crystal	case	functional	remark	result
reaction Ni(Me-amd)2* + H* → Ni(Me-amd)* + HMe-amd* on Si-terminated NiSi2(111)	HMe-amd: N,N'-dimethylacetamidine, Me-amd: N,N'-dimethylacetamidinate	rev-vdW-DF2	the saddle is only one stage's, and another may be higher; DFT didn't follow the whole path	Ni–N distance in the transition state, breaking bond 1.93 Å; N···H distance in the TS geometry (bond making) 1.51 Å; absolute value of the transition-state imaginary frequency, frozen slab 957 cm-1; net QTAIM charge on the adsorbate in the transition state -1.38 e; ΔE_ZPE‡ for the forward reaction -0.07 eV
reaction Ni(CH3N(CH2)CH2CH(CH3)O)* → Ni* + CH3N(CH2)CH2CH(CH3)O* on Ni-terminated δ-Ni2Si(100) (axes b < a < c)	-	rev-vdW-DF2	the barrier may be too low, as DFT didn't follow the whole path; DFT didn't follow the whole path	Ni–N distance in the transition state, breaking bond 3.00 Å; absolute value of the transition-state imaginary frequency, frozen slab 127 cm-1; net QTAIM charge on the adsorbate in the transition state -0.87 e; ΔE_ZPE‡ for the forward reaction -0.11 eV
reaction Ni(tmeda)Cl* → NiCl* + tmeda* on Al/Ni-terminated NiAl(110)	tmeda: tetramethylethylenediamine	rev-vdW-DF2	-	Ni–N distance in the transition state, breaking bond 2.96 Å; absolute value of the transition-state imaginary frequency, frozen slab 45 cm-1; net QTAIM charge on the adsorbate in the transition state -1.21 e; ΔE_ZPE‡ for the forward reaction -0.04 eV
the reaction Ni(Me-amd)* + H* → Ni* + HMe-amd* on Ni/Si-terminated NiSi(111)	HMe-amd: N,N'-dimethylacetamidine, Me-amd: N,N'-dimethylacetamidinate	rev-vdW-DF2	the saddle is only one stage's, and another may be higher; DFT didn't follow the whole path	Ni–N distance in the transition state, breaking bond 1.98 Å; N···H distance in the TS geometry (bond making) 1.39 Å; absolute value of the transition-state imaginary frequency, frozen slab 1084 cm-1; net QTAIM charge on the adsorbate in the transition state -0.60 e; ΔE_ZPE‡ for the forward reaction -0.04 eV